{"compound": "Ti2MgCaO6", "space_group": "P42mc", "method": "DFT (r2SCAN)", "magnetic moment per atom [μ_B/atom]": 0.0}
{"compound": "PbZn12Si5O24", "space_group": "P1", "method": "r²SCANh", "magnetic moment per atom [μ_B/atom]": 0.0}